Simulation summary

compound; symmetry; case; theory; remark; isotropic component of the ⁹¹Zr hyperfine tensor [MHz]
HfZrO₄ (HZO); Pc; W–H defect pair (W_Hf–Hᵢ), polar orthorhombic phase, Hf and Zr in alternate (001) planes, charge -1, spin 1, about C1 symmetry, nucleus: Zr with 7 O at 2.04 to 2.26 Å, 3.41 Å from the atom with the most spin; HSE06; "hardly checked against measurements for such a metal; the isotropic part is numerically unsure by about 3 MHz; the isotropic part lacks core polarization"; -6.88
monoclinic zirconium dioxide; P2₁/c; Ga–Si defect pair (Ga_Zr–Si_Zr), charge 0, spin 1/2, about C1 symmetry, nucleus: Zr with 7 O at 2.06 to 2.22 Å, 2.22 Å from the atom with the most spin; r²SCAN on HSE06 geometries; "a lower, rearranged state exists; the isotropic part is numerically unsure by about 3 MHz; the isotropic part lacks core polarization; in a test radical the isotropic part was over 25% off the all-electron value"; 10.2
m-hafnia; -; N–Zr defect pair (N_O–Zr_Hf), charge 0, spin 1/2, on the O site with 3 Hf at a mean 2.08 Å, about C1 symmetry, nucleus: Zr with 6 O at 2.04 to 2.25 Å and 1 N at 2.19 Å, part of the defect, 2.19 Å from the atom with the most spin; PBEsol on HSE06 geometries; "this charge is never the stable one; the isotropic part is numerically unsure by about 3 MHz; the isotropic part lacks core polarization"; 8.60
hexagonal La2O3; P-3m1; Zr on La's site next to interstitial O, charge 0, spin 1/2, about Cs symmetry, nucleus: Zr with 5 O at 2.01 to 2.13 Å, part of the defect, 3.33 Å from the atom with the most spin; r²SCAN on HSE06 geometries; "this charge is never the stable one; the isotropic part is numerically unsure by about 3 MHz; the isotropic part lacks core polarization; in a test radical the isotropic part was over 25% off the all-electron value"; 2.50